Simulation summary

revPBE run on orthorhombic CaAl2Si2O7(OH)2·H2O (space group Cmcm, orthorhombic) finished: formation energy = -2.19 eV/atom [expt.: formation enthalpy = -4859 kJ/mol for CaAl2Si2O7(OH)2(H2O) (lawsonite, 298 K)]
r2SCAN-L run on tetragonal BeI2 (space group I4_1/acd, tetragonal) finished: formation energy = -0.63 eV/atom [expt.: BeI2 (phase not stated): formation enthalpy = -189 kJ/mol, or -0.653 eV/atom (298 K)]
optB88-vdW run on zinc-blende CuBr finished: formation energy = -0.27 eV/atom [expt.: formation enthalpy = -105 kJ/mol (cubic)]
RPBE run on CaTa2O6 (space group Pnma) finished: formation energy = -2.85 eV/atom
HSEsol run on orthorhombic NaGe3P3 (space group Pmc2_1, orthorhombic) finished: formation energy = -0.19 eV/atom
RPBE run on zinc-blende InSb (space group F-43m, cubic) finished: formation energy = -0.16 eV/atom [expt.: formation enthalpy = -30.5 kJ/mol (cubic, 298 K)]
DFT-PBE run on cubic Laves phase ZrZn2 finished: formation energy = -0.30 eV/atom [expt.: formation enthalpy = -148 kJ/mol (298 K)]
MS2 run on Sr2CdGe2OS6 (space group P-421m) finished: formation energy = -1.33 eV/atom
DFT-PBEsol run on half-Heusler LuPtBi (space group F-43m) finished: formation energy = -0.98 eV/atom
DFT-PBE run on SrGa2O4 (space group P21/c) finished: formation energy = -2.22 eV/atom
HSE06+D3 run on cubic HgIn2S4 (space group Fd-3m, cubic) finished: formation energy = -0.64 eV/atom
HSE06, corrected for spin-orbit coupling run on rock-salt LaSb finished: formation energy = -1.52 eV/atom [expt.: formation enthalpy = -70.8 kcal/mol (NaCl type)]
rVV10 run on InI (space group Cmcm) finished: formation energy = -0.53 eV/atom [expt.: formation enthalpy = -116.3 kJ/mol (298 K)]
vdW-DF2 run on K2B4O7 (space group P-1) finished: formation energy = -2.59 eV/atom [expt.: K2B4O7 (phase not stated): formation enthalpy = -3326.3 kJ/mol (298 K)]
PBE+D3 run on LiZnP (space group F-43m) finished: formation energy = -0.60 eV/atom
revTPSS run on monoclinic Ba3Ta2Se9 (space group P2_1/c, monoclinic) finished: formation energy = -1.36 eV/atom